Calculated properties

perovskite SrHfO3 with 1 Hf replaced by Nb and 1 O by N in a supercell of 8 formula units, lowest-energy configuration found, zero stress, space group P1, pseudocubic axes a ≤ b ≤ c, single-domain response at 0 K and constant strain by r2SCAN+rVV10 with PBEsol's Born charges and ε∞ (remark: this method missed its lab check; the cell is polar, so this may be a frozen ferroelectric's response) => mean static permittivity 30.9, static permittivity along a 32.3, static permittivity along b 31.3, static permittivity along c 29.2